Calculated properties

| Crystal | Symmetry | Method | Result | measured |
|---|---|---|---|---|
| Na2CrMoO4 | P2/m | r2SCAN+U | maximum magnetic moment on an individual atom 2.47 Bohr magnetons; μ0M 0.00 T; energetic preference for ferromagnetism over the lowest-lying alternative ordering -86 meV per magnetic atom | - |
| tetragonal Ba4Cu3O8Tl | P4/mnc | r2SCAN meta-GGA | maximum magnetic moment on an individual atom 0.41 Bohr magnetons; μ0M 0.00 T; energetic preference for ferromagnetism over the lowest-lying alternative ordering -43 meV per magnetic atom | - |
| trigonal I6Li2Tc | P-31m | r2SCAN+rVV10 | maximum magnetic moment on an individual atom 2.15 Bohr magnetons; μ0M 0.00 T; energetic preference for ferromagnetism over the lowest-lying alternative ordering -38 meV per magnetic atom | - |
| cubic tricobalt tetroxide | Fd-3m | r2SCAN+U+rVV10 | maximum magnetic moment on an individual atom 2.44 Bohr magnetons; μ0M 0.00 T; energetic preference for ferromagnetism over the lowest-lying alternative ordering -16 meV per magnetic atom | ordered moment 3.26 μB (spinel, for Co, 4.2 K, Co2+ on tetrahedral A sites) |
| quadruple perovskite CaCu3Mn4O12 | - | r2SCAN+U | maximum magnetic moment on an individual atom 2.58 Bohr magnetons; μ0M 0.56 T | - |
| orthorhombic CoH5La | Immm | r2SCAN meta-GGA | maximum magnetic moment on an individual atom 0.63 Bohr magnetons; μ0M 0.00 T; energetic preference for ferromagnetism over the lowest-lying alternative ordering -136 meV per magnetic atom | - |
| trigonal Bi8Mn7Ni2 | P-3m1 | r2SCAN+rVV10 | maximum magnetic moment on an individual atom 4.06 Bohr magnetons; μ0M 0.81 T; abs(P(EF)) 15 %; energetic preference for ferromagnetism over the lowest-lying alternative ordering 55 meV per magnetic atom | - |
| Lu2FeP2 | Pn-3m | DFT (PBE) | maximum magnetic moment on an individual atom 1.89 Bohr magnetons; μ0M 0.24 T; abs(P(EF)) 51 %; energetic preference for ferromagnetism over the lowest-lying alternative ordering 41 meV per magnetic atom | - |
| hexagonal Gd5Sn3 | P63/mcm | r2SCAN meta-GGA | maximum magnetic moment on an individual atom 7.39 Bohr magnetons; μ0M 1.87 T; abs(P(EF)) 82 %; energetic preference for ferromagnetism over the lowest-lying alternative ordering 60 meV per magnetic atom | - |
| ScFeCo | Imma | r2SCAN meta-GGA | maximum magnetic moment on an individual atom 2.65 Bohr magnetons; μ0M 0.84 T; abs(P(EF)) 32 % | - |
| cubic Cs2CuF6Tl | Fm-3m | DFT (PBE) | maximum magnetic moment on an individual atom 0.94 Bohr magnetons; μ0M 0.00 T; energetic preference for ferromagnetism over the lowest-lying alternative ordering -84 meV per magnetic atom | - |
| cubic BeCo2Ta | Fm-3m | DFT (PBE) | maximum magnetic moment on an individual atom 0.55 Bohr magnetons; μ0M 0.24 T; abs(P(EF)) 76 %; energetic preference for ferromagnetism over the lowest-lying alternative ordering 3 meV per magnetic atom | - |